According to r2SCAN+U, MgV(CO3)2 (space group No. 148) has an elastic stiffness C11 of 267 GPa, an elastic stiffness C12 of 83.9 GPa, an elastic stiffness C13 of 72.9 GPa, an elastic stiffness C33 of 146 GPa, an elastic stiffness C44 of 64.6 GPa and an elastic stiffness C14 of 27.0 GPa. According to r2SCAN meta-GGA, Y2Co5Ni12 (space group No. 166) has a ⟨V_Bader⟩(Y) of 14.0 Å^3, a ⟨V_Bader⟩(Co) of 11.3 Å^3 and a ⟨V_Bader⟩(Ni) of 12.6 Å^3. At the r2SCAN meta-GGA level, Hf2Ru3Ga2 (space group C2/m) shows a density of electronic states at εF of 0.53 per eV per atom. At the r2SCAN meta-GGA level, Sc5Cu4In (space group No. 123) shows a cell volume per atom of 18.0 Å³/atom. According to r2SCAN meta-GGA, Y4ZrRh3 (space group No. 140) has an Y 4d orbital occupancy per atom of 2.0, a centroid of the occupied Y 4d PDOS (EF = 0) of -2.24 eV, a Zr 4d orbital occupancy per atom of 3.0, a centroid of the occupied Zr 4d PDOS (EF = 0) of -2.20 eV, a Rh 4d orbital occupancy per atom of 8.4 and a centroid of the occupied Rh 4d PDOS (EF = 0) of -2.73 eV. At the r2SCAN meta-GGA level, Ta8Sn (space group No. 139) (remark: elastically unstable) shows a ρ of 15.7 g/cm3. According to r2SCAN meta-GGA, TmMn6Ga2Sn4 (space group P6/mmm) has a highest spin magnetic moment μ_spin in any atom-centred sphere with 4f moments left out of 3.55 Bohr magnetons and an altermagnetic stabilisation energy, min E_other − min EAM of -81 meV per magnetic atom. At the r2SCAN meta-GGA level, RhHf2N2 (space group No. 139) shows an interband imaginary permittivity ε″ at 3 eV of 6.4 and an interband imaginary permittivity ε″ at 5 eV of 11. According to r2SCAN+rVV10, K9Fe2S7 (space group P213) has an elastic stiffness C11 of 43.1 GPa, an elastic stiffness C12 of 16.8 GPa and an elastic stiffness C44 of 11.3 GPa. According to r2SCAN meta-GGA, Cr5As (space group No. 12) has a first-neighbor distance r(Cr–Cr) of 2.63 Å and a shortest Cr–As bond length of 2.65 Å. At the r2SCAN meta-GGA level, V2Ni5Pt2 (space group P-1) shows a principal component of the electric field gradient at the vanadium site of 1.40 ×10²¹ V/m², an electric field gradient asymmetry η at the vanadium nucleus of 0.77, a modulus of the vanadium nuclear quadrupole coupling e²Qq/h of 1.76 MHz and a highest ν_NQR(V) of 0.353 MHz. According to r2SCAN meta-GGA, Ta2Ge (space group No. 140) has a reflectance at 450 nm of 51 %, a reflectance at 550 nm of 52 %, a reflectance at 633 nm of 51 % and a reflectance at 650 nm of 50 %. According to HSE06 hybrid DFT, SrGa3Cr9O19 (space group P63/mmc) has a largest sphere-integrated Cr moment magnitude of 2.45 Bohr magnetons. According to HSE06 hybrid DFT, Na3Ag3CoCl8 (space group No. 166) has a calculated minimum direct band gap of 3.91 eV. At the r2SCAN meta-GGA level, Ra2ZnReO6 (space group No. 225) shows a density of electronic states at εF of 0.39 per eV per atom. At the r2SCAN meta-GGA level, Ba2SrMg9 (space group No. 166) shows an ε′(633 nm) of -9.8 and an imaginary permittivity ε″ at 633 nm of 12. At the r2SCAN meta-GGA level, MnNi3Ga (space group No. 15) shows a ⟨V_Bader⟩(Mn) of 10.4 Å^3, a ⟨V_Bader⟩(Ni) of 11.9 Å^3 and a ⟨V_Bader⟩(Ga) of 11.9 Å^3. According to r2SCAN meta-GGA, La2Pt4In3 (space group No. 64) has a spectral width of the indefinite-permittivity range of 0.00 eV and an absorptive part ε2 of the interband dielectric function averaged from 800 to 2500 nm of 43. According to r2SCAN meta-GGA, YPt4Ga2 (space group No. 136) has an interband imaginary permittivity ε″ at 0.5 eV of 45, an interband imaginary permittivity ε″ at 0.75 eV of 36, an interband imaginary permittivity ε″ at 1 eV of 26, an interband imaginary permittivity ε″ at 1.25 eV of 24, an interband imaginary permittivity ε″ at 1.5 eV of 22 and an interband imaginary permittivity ε″ at 2 eV of 25. At the r2SCAN+rVV10 level, Sr3In2P4 (space group No. 15) shows a ⟨V_Bader⟩(Sr) of 20.1 Å^3, a ⟨V_Bader⟩(In) of 20.7 Å^3 and a ⟨V_Bader⟩(P) of 35.1 Å^3. According to r2SCAN+rVV10, Ba2Pt4InBi3 (space group No. 115) has an ε′(633 nm) of -6.6 and an imaginary permittivity ε″ at 633 nm of 17. At the r2SCAN+rVV10 level, HAsO3 (space group No. 14) shows a H 1s orbital occupancy per atom of 0.3, an occupied H 1s band center relative to the valence band maximum of -6.09 eV, an As 4s orbital occupancy per atom of 0.7, an occupied As 4s band center relative to the valence band maximum of -8.98 eV, an As 4p orbital occupancy per atom of 1.2 and an occupied As 4p band center relative to the valence band maximum of -4.65 eV. According to r2SCAN meta-GGA, ZrMnP (space group P-62m) has a cell volume per atom of 15.3 Å³/atom. According to r2SCAN meta-GGA, Ca2AlSi (space group No. 11) has a volume-specific absorption cross-section σ_abs/V of a small sphere in H₂O (400–700 nm) of 16 μm²/μm³ and a volume-specific absorption cross-section σ_abs/V of a small sphere in H₂O (700–1350 nm) of 5.5 μm²/μm³. At the r2SCAN+rVV10 level, KTlAg2Cl6 (space group No. 146) shows an occupied Ag 4d band center relative to the valence band maximum of -2.00 eV, a Cl 3p orbital occupancy per atom of 5.5 and an occupied Cl 3p band center relative to the valence band maximum of -2.84 eV. At the r2SCAN meta-GGA level, monoclinic HoP5O14 (space group No. 15) shows a Ho 5d orbital occupancy per atom of 1.1, an occupied Ho 5d band center relative to the valence band maximum of -3.73 eV, a P 3p orbital occupancy per atom of 1.1, an occupied P 3p band center relative to the valence band maximum of -5.92 eV, an O 2p orbital occupancy per atom of 4.9 and an occupied O 2p band center relative to the valence band maximum of -3.06 eV. According to r2SCAN meta-GGA, Ni3Ga (space group No. 221) has a reflectance at 450 nm of 60 %, a reflectance at 550 nm of 69 %, a reflectance at 633 nm of 67 % and a reflectance at 650 nm of 68 %. According to r2SCAN meta-GGA, TmCoSi (space group No. 62) (remark: 4f moments left out) has a logarithmic volume derivative of the magnetic moment of 4.05 and a bulk modulus B of 113 GPa. At the r2SCAN meta-GGA level, Ti2RuCu (space group No. 123) shows a ρλ figure of merit along the worst transport axis of 10.1 ×10⁻¹⁶ Ω m². According to r2SCAN meta-GGA, ScAl3N4 (space group No. 8) has a linear pressure coefficient of Eg of 28.5 meV/GPa, a calculated derivative of the band gap with respect to ln V of -5.29 eV, a calculated aV (lowest direct gap) of -6.04 eV and a bulk modulus B of 186 GPa. According to r2SCAN meta-GGA, KAu(IO3)4 (space group No. 1) has an enthalpy of formation of -0.46 eV/atom. At the r2SCAN+rVV10 level, C5H8N12O5 (space group No. 2) shows an effective electron mass at 13° to the a direction of 9.3 m_0 and an electron effective mass at 14° from the normal to the ac plane of 21 m_0.